At the SCAN level, GaSbTa2O8 [P2, no. 3] (remark: doubtful: it includes the strain energy of another functional's geometry) shows an energy of mixing from SbTaO4 and GaTaO4 in the Pnc2 structure of 39.13 meV/atom.